Calculated properties

formula	system	functional	m(SiH) within the atomic spheres at t = 6.73 fs [μB]	m(SiH) within the atomic spheres at t = 13.92 fs [μB]	m(SiH) within the atomic spheres at t = 22.43 fs [μB]	m(SiH) within the atomic spheres at t = 33.52 fs [μB]	m(SiH) within the atomic spheres at t = 47.79 fs [μB]	m(SiH) within the atomic spheres at t = 70.28 fs [μB]
Si(111), with one H on each top Si atom, then modified (added H: 1.7 per nm²)	recoil ejection of SiH from the surface, one run with SiH recoiling as a unit at an initial 9.896 eV along the outward normal, bound to the surface by 3 Si–Si bonds, its Si starting 1.50 Å below the uppermost atom, 1.15 nm² supercell at 0 K	r2SCAN molecular dynamics	0.00	0.00	0.00	0.00	0.33	0.28